Simulation summary

rev-vdW-DF2 run on Mn in place of one Ir atom 2.2 Å below the stepped Ir(211) surface finished: Δz of Mn from the topmost clean-surface atoms (positive outward) = -2.25 Å, off-site relaxation distance of manganese = 0.02 Å, distance from the manganese atom to its nearest iridium neighbor = 2.57 Å, Bader net atomic charge Q(Mn) = 0.82 e, maximum host-atom displacement Δr_max = 0.07 Å